Task: estimate the r²SCAN result for Y on C's site in 4H-SiC (P63mc) (4H polytype, quasi-cubic (k) C site, charge +3, Y relaxed off the site, like an interstitial beside a vacancy).
Answer: Y displacement from the ideal lattice site 1.02 Å